DFT results

cubic CH₄ (space group I4̄3m), external pressure of 0.5 GPa by r2SCANh => calculated E_gap 9.39 eV
rhombohedral ZrTiPd₂Si₂ (space group R3m), biaxial ε_∥ = +1.6%, (112̄0) plane by DFT-r2SCAN => average volume per atom 18.0 Å³ per atom
rhombohedral Ca₃In₄O₉ (space group R32) by DFT-r2SCAN => D_calc 5.401 g/cm^3, avg. NN distance r_NN 2.177 Å, lattice parameter a 5.654 Å, c 24.10 Å, first-shell ⟨d⟩ at the Ca site 2.391 Å
hexagonal SiSn (space group P6₃mc) by DFT-PBEsol => c33 128.6 GPa, c44 32.66 GPa, Poisson's ratio (Voigt–Reuss–Hill average) 0.244, calculated Vickers hardness (empirical relation) 5.765 GPa, longitudinal wave speed c_L in a polycrystal 4.989 km s⁻¹, aggregate shear-wave velocity V_S 2.905 km s⁻¹